- CoBe2 (space group Cmcm): r²SCAN bulk resistivity times mean free path along the axis where the product is largest 16.3 ×10⁻¹⁶ Ω m²